| compound | symmetry | case | functional | remark | E_vac − E_VBM [eV] |
|---|---|---|---|---|---|
| β-CsBiS₂(1 0 0) | - | - | r2SCAN+rVV10 | - | 4.24 |
| Sm2WN4 | Fddd | (111) surface | r²SCAN | 4f levels left out | 2.85 |
| Sr₂NdRuO₆(1 1 1) | #14 | - | r²SCAN | 4f levels left out | 5.00 |
| CsBeScSe₃(1 3 0) | #63 | - | r²SCAN | - | 4.95 |
| Li₃Ni₄SbO₈(1 0 1̄) | #12 | - | r²SCAN | - | 4.93 |
| GeSi2As3 | C2/m | (20-1) surface | r2SCAN+rVV10 | - | 5.31 |
| Mn₃(AsO₄)₂(0 1 1) | #14 | - | r2SCAN+U | - | 6.33 |
| BaSO₄(0 0 1) | #141 | - | r²SCAN | - | 6.48 |
| CsVN₂(1 1 1) | #227 | - | r²SCAN | - | 2.46 |
| CsBrF6 | R-3 | (11-20) surface | r²SCAN | - | 8.25 |
| SbSiSe(1 0 0) | #12 | - | r2SCAN+rVV10 | - | 4.75 |
| MgSn(BO3)2 | R-3 | (10-14) surface | r²SCAN | - | 7.14 |
| Sr₂Cu₂O₅(1 1 0) | #33 | - | r2SCAN+U+rVV10 | - | 4.21 |
| CaAl₂Se₂S₂(1 0 0) | #40 | - | r²SCAN | - | 5.27 |
| Sr₂Ca₂Sb₂O(0 0 1) | #139 | - | r2SCAN+rVV10 | - | 3.28 |
| Cd₂Sn₂As₃P(0 0 1) | #5 | - | r2SCAN+rVV10 | - | 4.84 |
| CsBaPO₄(0 0 1) | #11 | - | r²SCAN | - | 4.36 |
| magnesite (MgCO₃) | #167 | (101̄4) face | r2SCAN+rVV10 | - | 7.11 |
| GdCuO2 | R-3m | (01-12) surface | r²SCAN | - | 4.57 |
| anticotunnite Cs₂Se(0 0 1) | - | - | r²SCAN | - | 2.81 |
| AgMg₂AlSe₄(1 0 2) | #121 | - | r²SCAN | - | 5.86 |
| Li₂Sn(OH)₆(0001) | #162 | - | r²SCAN | - | 4.71 |
| AgInTeSe | Cc | (010) surface | r2SCAN+rVV10 | - | 5.58 |
| Na2Bi4O7 | C2/c | (110) surface | r²SCAN | - | 5.26 |
| TlBi₂F₇(0 1 0) | #65 | - | r2SCAN+rVV10 | - | 6.21 |
| Sr₂CuTeO₆(1 0 1) | #87 | - | r²SCAN | - | 5.17 |
| wurtz-stannite Cu₂MnSiSe₄(0 1 0) | - | - | r²SCAN | - | 5.15 |
| LiPbCl3 | Cmcm | (130) surface | r2SCAN+rVV10 | - | 6.88 |
| LiAgO₂(1 0 0) | #14 | - | r²SCAN | - | 4.45 |
| Ho₃O₄Cl(1 1 0) | #63 | - | r2SCAN+rVV10 | 4f levels left out | 6.18 |
| LiNbO3-type ZnSnO₃(112̄0) | - | - | r²SCAN | - | 7.21 |
| LiGe₂N₃(1 1 0) | #36 | - | r²SCAN | - | 5.88 |